Computed values

HSE06 run on an adatom of Cl on free-standing monolayer WS2 (2H) under 2% biaxial tension (remark: such sites, shapes and spins missed their lab check) finished: Cl height above the top atomic layer in charge state 0 = 2.45 Å, net atomic charge of Cl from Bader analysis, charge state 0 = -0.31 e, overall spin moment when the charge is -1 = 0.0 μB, shortest Cl–S interatomic distance at charge -1 = 3.07 Å, Cl height above the top atomic layer in charge state -1 = 2.45 Å, net atomic charge of Cl from Bader analysis, charge state -1 = -0.74 e